With hybrid DFT (HSE06), we obtain for Ag2InGaTe2Se2 in C2 a theoretical least direct gap of 1.12 eV.
With hybrid DFT (HSE06), we obtain for Ca3SiBr2 in Immm a theoretical least direct gap of 0.75 eV and a theoretical band gap with spin-orbit coupling of 0.60 eV.
With DFT (r2SCAN), we obtain for a (0001) slab of CaNi3 in No. 166 a work function of 2.74 eV.
Calculations on the (100) surface of BiGa7Al24N32 in Cm with DFT (r2SCAN) yield a surface energy of 1.85 J/m².
Calculations on LaPt2Zn4 in No. 136 with DFT (r2SCAN) yield a shear modulus of 27 GPa and a Young's modulus of 76 GPa.
With DFT (r2SCAN), we obtain for NTa3Zr3 in No. 227 a bulk modulus of 160 GPa.
With DFT (r2SCAN), we obtain for the (001) surface of CaZrPd2 in P4/mmm a surface energy of 0.95 J/m².
Calculations on BeCd4Te5 in No. 82 (carriers: electrons) with PBEsol, with HSE06's band energies yield an electron mobility from full matrix elements, along the best axis of 1000 cm²/(V s), an electron mobility in the basal plane, where the crystal is tetragonal, trigonal or hexagonal of 990 cm²/(V s), an electron mobility along c, where the crystal is tetragonal, trigonal or hexagonal of 1000 cm²/(V s), a weighted electron mobility, the mobility times the density-of-states mass to the power 3/2 of 42 cm²/(V s), a momentum relaxation time of electrons of 74 fs and a size of the Seebeck coefficient with 10¹⁸ electrons per cm³, by that model of 220 μV/K.
With HSEsol, we obtain for AcAl8In3Sb12 in No. 1 a theoretical band gap of 0.96 eV.
Calculations on MgV4O9 in P4/n with r2SCAN+U yield a theoretical least direct gap of 2.30 eV.
With r2SCAN+rVV10, we obtain for Li7Ti7Nb5O30 in P3 a bulk modulus of 123 GPa.
With DFT (r2SCAN), we obtain for a (321) slab of Cd3CuSe16Zn12 in No. 217 (remark: perhaps lowered by a distortion) a surface energy of 0.54 J/m².
Calculations on a neutral La vacancy (V_La) in H2InLa2 in No. 139 with DFT (r2SCAN) yield a change of the net moment by a vacancy of 0.00 μB.
Calculations on the (112) surface of LaFeGe3 in I4mm with DFT (r2SCAN) yield a surface energy of 1.02 J/m².
Calculations on L12 TaRh3 in Pm-3m with DFT (r2SCAN) yield a bulk modulus of 287 GPa.
Calculations on Ba3O7Sr4 in No. 71 with hybrid DFT (HSE06) yield a theoretical least direct gap of 3.86 eV and a theoretical band gap with spin-orbit coupling of 3.78 eV.